Within r2SCAN+rVV10, amorphous Hf46La39Zr15 oxide (remark: a learned potential made the glass) is found to have a mean Born charge (Hf) of 4.85 e, a mean Born charge (La) of 4.24 e, a mean Born charge (O) of -2.56 e and a mean Born charge (Zr) of 4.92 e.
Ru$_{Hf}$ in a-O-Hf (33.3 at.% Hf, balance O) (mean over sites) was studied in r²SCAN (remark: the same calculation in HSE06 failed its lab check; a learned potential made the glass), where its transition level above valence band (+2/+1) equals 0.23 eV, its transition level above valence band (+1/0) equals 1.37 eV, its transition level above valence band (0/-1) equals 2.19 eV and its transition level above valence band (-1/-2) equals 2.74 eV.
Within r2SCAN with HSE06's shift, a-B$_{0.49}$Ge$_{0.39}$Si$_{0.12}$O$_{1.75}$ (remark: a learned potential made the glass) is found to have a calculated Tauc gap of 5.934 eV and a refractive index at 633 nm of 1.539.
Lu$_{Hf}$ in a-O-Hf-Si (16.7 at.% Hf and 16.7 at.% Si, balance O) (mean over sites) was studied in HSE (remark: this method failed its lab check; a learned potential made the glass; the carrier often lies away from the defect), where its transition level above valence band (0/-1) equals 1.15 eV and its transition level below conduction band (0/-1) equals 4.79 eV.
Within r²SCAN, interstitial Fe in amorphous SiO2 (mean over sites, Fermi level at the valence band's top, against bcc Fe) (remark: the same calculation in HSE06 failed its lab check; a learned potential made the glass) is found to have a formation energy (charge +2) of -2.23 eV, a formation energy (charge +1) of -0.21 eV and a formation energy (charge 0) of 3.63 eV.
Within r2SCAN+rVV10, a-In$_{0.57}$Al$_{0.3}$Zr$_{0.13}$O$_{1.57}$ (remark: a learned potential made the glass) is found to have an electronic dielectric constant of 3.98 and a static dielectric constant of 16.9.
amorphous Zn66Ga17Ge17 oxide was studied in r2SCAN+rVV10 (remark: a learned potential made the glass), where its Cahill-Pohl minimum thermal conductivity at 300 K equals 0.95 W/(m K), its Cahill-Pohl minimum thermal conductivity at high temperature equals 1.1 W/(m K), its longitudinal speed of sound equals 5.07 km/s and its transverse speed of sound equals 2.53 km/s.
Within r2SCAN with HSE06's shift, amorphous silicon magnesium oxynitride (Mg/(Si+Mg) = 0.41, N/(N+O) = 0.36) (remark: a learned potential made the glass) is found to have a calculated Tauc gap of 5.231 eV and a refractive index at 633 nm of 1.758.
amorphous Hf53Al19Nb17Zr11 oxide was studied in r2SCAN with HSE06's shift (remark: a learned potential made the glass), where its calculated Tauc gap equals 4.459 eV and its refractive index at 633 nm equals 2.069.
W$_{0.7}$B$_{0.17}$Si$_{0.13}$ metallic glass was studied in r²SCAN (remark: a learned potential made the glass), where its harmonic heat capacity (500 K) equals 0.176 J/(g K) and its harmonic heat capacity (600 K) equals 0.179 J/(g K).
Within r²SCAN, a-Hf$_{0.71}$Si$_{0.23}$La$_{0.06}$O$_{1.97}$ (remark: a learned potential made the glass) is found to have a static dielectric constant of 15.629.
Within r2SCAN+rVV10, a-Ta$_{0.51}$Si$_{0.35}$Hf$_{0.14}$O$_{2.25}$ (remark: a learned potential made the glass; the cells have voids) is found to have an electronic dielectric constant of 3.33 and a static dielectric constant of 11.0.
Within r²SCAN, amorphous W62Zr21N17 (remark: a learned potential made the glass; some cells are partly ordered) is found to have a density of 14.1 g/cm³.
Within r²SCAN, a-Se$_{0.7}$Ge$_{0.21}$P$_{0.09}$ (remark: a learned potential made the glass) is found to have a static dielectric constant of 7.797.
Within r2SCAN+rVV10, a-Zr$_{0.62}$La$_{0.38}$O$_{1.81}$ (remark: a learned potential made the glass) is found to have a Cahill-Pohl minimum thermal conductivity at 300 K of 0.90 W/(m K), a Cahill-Pohl minimum thermal conductivity at high temperature of 1.0 W/(m K), a longitudinal speed of sound of 5.20 km/s and a transverse speed of sound of 2.71 km/s.
Within r2SCAN+rVV10, amorphous Si56Li29Y15 oxide (remark: a learned potential made the glass) is found to have a harmonic heat capacity (500 K) of 0.927 J/(g K) and a harmonic heat capacity (600 K) of 0.978 J/(g K).